First-principles data

wurtzite zinc monoxide (space group P63mc), nitrogen substituting for oxygen next to silver substituting for zinc (N_O–Ag_Zn), charge 0, spin 1, about C1 symmetry, nucleus: Zn with 3 O at 1.95 to 1.98 Å and 1 N at 1.98 Å, 1.98 Å from the atom with the most spin
functional: PBEsol on HSE06 geometries
remark: the ground state is unsure; the isotropic part lacks core polarization
isotropic part of the zinc-67 hyperfine coupling: -7.71 MHz
⁶⁷Zn anisotropic hyperfine constant b (A∥ = a + 2b): 2.10 MHz

InGaZnO4 (space group P2/m), Mg on Zn's site next to W on In's site, Ga and Zn ordered in rows, charge +2, spin 1/2, on the In site with 6 O at a mean 2.19 Å, about C1 symmetry, nucleus: Zn with 4 O at 1.96 to 2.06 Å, 3.57 Å from the atom with the most spin
functional: r2SCAN on HSE06 geometries
remark: sensitive to the k-mesh; the isotropic part lacks core polarization
isotropic part of the zinc-67 hyperfine coupling: 4.55 MHz
⁶⁷Zn anisotropic hyperfine constant b (A∥ = a + 2b): 0.28 MHz